Compound, System, Method, Remark, Result
gaseous HfCp2(OMe), name: bis(cyclopentadienyl)(methoxo)hafnium, G0W0@ωB97X-D3(BJ)//ωB97X-D3(BJ), not checked against measurements, "binding energy of occupied level 13 (counted from the highest, with levels of like energy grouped) 14.9 eV; binding energy of occupied level 14 (counted from the highest, with levels of like energy grouped) 17.4 eV; binding energy of occupied level 15 (counted from the highest, with levels of like energy grouped) 17.9 eV; binding energy of occupied level 16 (counted from the highest, with levels of like energy grouped) 21.3 eV; binding energy of occupied level 17 (counted from the highest, with levels of like energy grouped) 22.4 eV; binding energy of occupied level 18 (counted from the highest, with levels of like energy grouped) 26.8 eV"
gaseous CuFCl, name: chlorofluorocopper, G0W0@ωB97X-D3(BJ)//ωB97X-D3(BJ), not checked against measurements, "binding energy of occupied level 13 (counted from the highest, with levels of like energy grouped) 35.5 eV"